Computed values

crystal; space group; case; method; remark; result
AgAuGa2Se4; I-4; -; HISS+SOC; -; calculated energy gap 1.21 eV
iron tantalum telluride FeTaTe₃; P2₁/m, No. 11; -; r2SCAN+D3(BJ); -; "unit-cell edge length a 7.538 angstrom; cell length b 3.640 angstrom; lattice parameter c 10.04 angstrom; D_calc 7.945 g/cm3; mean nearest-neighbour (NN) spacing 2.671 angstrom; interaxial angle β in the conventional cell 109.9 deg"
Hf5Cd; P4/mmm; +1% uniaxial strain along [100]; DFT-PBEsol; -; V/N 21.3 Å^3/atom
β-Y2Si2O7; C2/m; -0.75% biaxial strain in the (100) plane; M05-2X; -; calculated energy gap 9.52 eV
BaMg2Cu; R3m; -; MACE-MPA-0 (machine-learned potential); without LO-TO splitting; highest optical phonon frequency at Γ 262 cm⁻¹
nickel gold telluride NiAuTe; F4̄3m, No. 216; -; DFT-PBEsol; -; "N(E) within ~0.2 eV of EF 0.504 states/eV per atom; Fermi velocity averaged over the Fermi surface 6.379 10⁵ m/s; GH 11.44 GPa; polycrystalline Young's modulus (Hill) 33.28 GPa; C11 141.8 GPa; C12 109.2 GPa"
Sn3Si7; I-4m2; -; DFT-HSE06; without LO-TO splitting; highest optical phonon frequency at Γ 477 cm⁻¹
Ba-Mg-Ag-In compound BaMgAg₂In₂; P3̄m1, No. 164; -; PET-MAD-S 1.6 (machine-learned potential); -; V/N 26.4 Å^3/atom